First-principles data

According to r²SCAN with spin-orbit coupling, defect chalcopyrite Hg$_{2}$GeSe$_{4}$ has a uniaxial spin fraction at the CB edge (r2SCAN) of 50 %, a r2SCAN spin splitting at the conduction band minimum of 0.000 meV, a r2SCAN spin splitting at the valence band maximum of 0.000 meV, a spin-orbit split-off energy Δ$_{SO}$ (r2SCAN) of 0.303 eV and a r²SCAN linear spin-splitting constant α$_{CBM}$ of 0.08 eV Å.
At the r²SCAN+rVV10 level, Zr$_{2}$HS$_{3}$Br$_{3}$ (Cm, No. 8) shows a volumetric mass density of 3.84 g cm⁻³, an E$_{hull}$ (compound itself excluded from the hull) of 11 meV atom⁻¹ and an atomisation energy per atom of 4.53 eV per atom.
At the DFT-r2SCAN level, NaCaBi (Pnma) shows a formation enthalpy of -0.8 eV per atom.
At the DFT-r2SCAN level, LiFe$_{2}$Si (Pmmn, No. 59) shows a formation enthalpy of -0.1 eV per atom.